DFT-PBEsol gives the Nb<sub>Ti</sub> defect in Sr<sub>3</sub>ZrTi<sub>2</sub>O<sub>9</sub> in P-3, No. 147 (1 of 6 replaced) a lattice constant a of 5.626 Å, a c of 6.908 Å, an average of the 6 shortest interatomic distances from the doping site of 1.972 Å and a relative variation of the volume per atom of 1.187 %.
DFT (LDA) gives Au3TaS2Te2 in Cmm2 (under -0.8% of biaxial strain in the (010) plane (on the ordered crystal's own axes)) a lattice constant a of 8.106 Å, a unit cell dimension b of 8.752 Å and a c of 5.881 Å.
DFT-PBEsol predicts that ordered PbS<sub>0.5</sub>Se<sub>0.5</sub> in R-3m, No. 166 has a lattice constant a of 4.240 Å, a c of 20.77 Å, a density of 8.095 g cm⁻³, an average nearest-neighbor distance of 2.979 Å and a shortest nearest-neighbor distance of 2.959 Å.
DFT-PBE predicts that Ta<sub>2</sub>Mo<sub>3</sub> in Fmmm, No. 69 has a lattice constant a of 3.200 Å, a unit cell dimension b of 4.623 Å, a c of 22.58 Å, a density of 12.92 g cm⁻³, an average nearest-neighbor distance of 2.728 Å and a shortest nearest-neighbor distance of 2.696 Å.
DFT-PBE predicts that a (100) film of Ag3Sn (about 7 Å thick) has a lattice constant a of 5.259 Å, a unit cell dimension b of 6.058 Å, an average nearest-neighbor distance of 2.979 Å and a thickness excluding van der Waals radii of 5.100 Å.
DFT-PBEsol predicts that the Ag<sub>Cu</sub> defect (site 1 of 3) in AlCu in P-1, No. 2 (20% Ag doping) has a lattice constant a of 4.064 Å, a unit cell dimension b of 6.483 Å, a c of 6.455 Å, an average of the 10 shortest interatomic distances from the doping site of 2.656 Å and a relative variation of the volume per atom of 5.355 %.
DFT-PBEsol gives the Pd<sub>Ni</sub> defect (site 2 of 3) in Co<sub>3</sub>Pt<sub>2</sub>Ni<sub>3</sub> in Pmmm, No. 47 (8.33% Pd doping) a lattice constant a of 3.587 Å, a unit cell dimension b of 3.659 Å, a c of 7.233 Å, an average of the 12 shortest interatomic distances from the doping site of 2.614 Å and a relative variation of the volume per atom of 1.229 %.
DFT-PBE predicts that NiAs-type SnCu has a lattice constant a of 4.198 Å, a c of 5.067 Å, a density of 7.826 g cm⁻³, an average nearest-neighbor distance of 2.634 Å and an average distance d<sub>avg</sub> from Cu to the 8 nearest atoms of 2.685 Å. As measured, it has a = 4.198, c = 5.096 Å (NiAs type).